Calculated properties

LC-ωPBE-D3(BJ)/SMD//B3LYP-D4 gives HF-mediated Si–N bond cleavage in the Si(NH₂)₂(OH)-NHSiH₃ cluster model of SiN_x in water (associative attack at 1 molar etchant, with 4 more water molecules included explicitly) (remark: this method missed its lab check) a Gibbs energy of the third reaction intermediate (adduct) minus the summed Gibbs energies of the individual reactants at 25 °C of -10.4 kJ mol⁻¹, a TS4 Gibbs energy ΔG referenced to the separate reactants at 25 °C (Si–N bond rupture) of 0.8 kJ mol⁻¹ and a Gibbs free energy change from the separated reactants to the product complex at 25 °C of -65.4 kJ mol⁻¹.

PBE0-D3(BJ)/SMD//B3LYP-D4 gives hydrolytic cleavage of the silicon–oxygen bond of the SiO₂ model compound Si(OSiH₃)F₂-OSiH₃ by H2O in an aqueous medium (+4 explicit H2O, pure H2O, associative) (remark: this method missed its lab check) a Gibbs energy of the third reaction intermediate (adduct) minus the summed Gibbs energies of the individual reactants at 25 °C of 47.1 kJ mol⁻¹, a TS4 Gibbs energy ΔG referenced to the separate reactants at 25 °C (Si–O bond rupture) of 49.6 kJ mol⁻¹ and a Gibbs free energy change from the separated reactants to the product complex at 25 °C of 30.9 kJ mol⁻¹.

LC-ωPBE-D3(BJ)/SMD//B3LYP-D4 predicts that the HF-mediated cleavage, with H₃PO₄, of the Si–N bond in the SiO_xN_y cluster Si(OSiH₃)₂(NH₂)–NHSiH₃ in aqueous solution (extra explicit H2O: 3, etchant: 1 mol/L, preassociated, mechanism: associative) (remark: this method missed its lab check) has a Gibbs energy of the third reaction intermediate (adduct) minus the summed Gibbs energies of the individual reactants at 25 °C of -81.6 kJ mol⁻¹, a TS4 Gibbs energy ΔG referenced to the separate reactants at 25 °C (Si–O bond rupture) of -24.0 kJ mol⁻¹, a relative Gibbs energy of intermediate 4 (adduct, 25 °C, separated reactants taken as zero) of -35.0 kJ mol⁻¹, a Gibbs energy of the fifth transition state relative to the separated reactants (Si-O forms, 25 °C) of -1.4 kJ/mol, a Gibbs free energy of the fifth intermediate (adduct) relative to the separated reactants at 25 °C of -51.7 kJ mol⁻¹ and a relative free energy ΔG of the adduct intermediate Int6 at 25 °C with the separated reactants taken as zero of -61.7 kJ mol⁻¹.

r2SCAN-D4/SMD//B3LYP-D4 gives Si–N bond cleavage by aqueous HF₂⁻ in the silicon nitride cluster model SiF₃-NHSi(NH₂)₃ (associative attack at 1 molar etchant, with 3 more water molecules included explicitly) (remark: this method missed its lab check) a Gibbs energy of the third reaction intermediate (adduct) minus the summed Gibbs energies of the individual reactants at 25 °C of -92.5 kJ mol⁻¹, a TS4 Gibbs energy ΔG referenced to the separate reactants at 25 °C (Si–N bond rupture) of -54.3 kJ mol⁻¹ and a Gibbs free energy change from the separated reactants to the product complex at 25 °C of -87.6 kJ mol⁻¹.

LC-ωPBE-D3(BJ)/SMD//B3LYP-D4 predicts that H₃PO₄-mediated Si–O bond hydrolysis in Si(OSiH₃)₂F–OSiH₃ (SiO₂ cluster model) in water (associative attack at 1 molar etchant, with 3 more water molecules included explicitly) (remark: this method missed its lab check) has a Gibbs energy of the third reaction intermediate (adduct) minus the summed Gibbs energies of the individual reactants at 25 °C of 50.7 kJ mol⁻¹.

LC-ωPBE-D3(BJ)/SMD//B3LYP-D4 gives H₃PO₄-mediated Si–N bond cleavage in the SiF₃-NHSiH₃ cluster model of SiN_x in water (1 extra explicit H2O, etchant concentration 1 mol/L, stepwise via adduct) (remark: this method missed its lab check) a Gibbs energy of the third reaction intermediate (adduct) minus the summed Gibbs energies of the individual reactants at 25 °C of -34.0 kJ mol⁻¹, a free energy of the fourth TS referenced to the isolated reactants, Si-N breaking, 2 H transferred, T = 25 °C of 20.6 kJ mol⁻¹ and a Gibbs free energy change from the separated reactants to the product complex at 25 °C of -52.4 kJ mol⁻¹.